Calculated properties

| formula | space group | theory | volume scaling exponent of the magnetic moment | modulus of hydrostatic compression [GPa] |
|---|---|---|---|---|
| TiV2Se4 | C2/m | r²SCAN | 0.60 | 70.8 |